formula, symmetry, system, functional, remark, result
Ag3CuS2, "I4_1/a, No. 88", +1.6% biaxial strain in the (001) plane, DFT-r2SCAN, -, "median energy of the optical transitions 4.145 eV; energy relative to the unstrained cell 0.930 meV/atom; mean in-plane stress, positive in tension 0.572 GPa"
CsSbN2, "Fd-3m, No. 227", -, TASK, -, median energy of the optical transitions 7.795 eV
Ca2As2O7, P-1, -, DFT-r2SCAN, -, median energy of the optical transitions 10.52 eV
Sc2VAsO8, "Amm2, No. 38", "+2.25% biaxial strain in the (001) plane, other dimensions held", DFT-r2SCAN, -, "median energy of the optical transitions 7.496 eV; mean in-plane stress, positive in tension 5.165 GPa"
CoAsS, "Pmn2_1, No. 31", -, DFT-r2SCAN, -, median energy of the optical transitions 3.103 eV
Si, P42/mnm, -, DFT-r2SCAN, -, median energy of the optical transitions 4.159 eV; energy relative to the P43212 structure -62.06 meV/atom
wolframite InTaO4, "P2/c, No. 13", +2% biaxial strain in the (010) plane, DFT-PBEsol, -, "median energy of the optical transitions 6.972 eV; energy relative to the unstrained cell 8.072 meV/atom; mean in-plane stress, positive in tension 5.548 GPa"
LaYbH2O4, "Pm, No. 6", -2.4% biaxial strain in the (100) plane, TASK, 4f levels left out, median energy of the optical transitions 11.97 eV